one CH4 molecule on free-standing monolayer h-BN with a 13-atom hole (the three rings about one B) whose 9 rim atoms each carry one H, at the transition state for passing through / r2SCAN+rVV10 / COM–sheet midplane separation 0.49 Å / lateral offset d∥ of the centre of mass relative to the defect centre 0.09 Å / net Bader charge on the molecule 0.01 e / closest H···H contact between the molecule and the sheet 2.18 Å / longest C–H bond in the molecule 1.091 Å / average in-plane displacement of the opening's nearest atoms away from the guest 0.00 Å
lone H2 molecule on pristine, unsupported monolayer 1H-MoS2, saddle-point configuration for penetration / r2SCAN+rVV10 (remark: the gas bonds to the opening on its way, and may stay there; the molecule splits and forms again on the way) / COM–sheet midplane separation 0.01 Å / θ_tilt of the molecular axis from the sheet normal 42 degrees / net Bader charge on the molecule -0.09 e / distance between the closest pair of molecule H and sheet Mo atoms 1.84 Å / intramolecular H–H distance 1.015 Å / average in-plane displacement of the opening's nearest atoms away from the guest 0.18 Å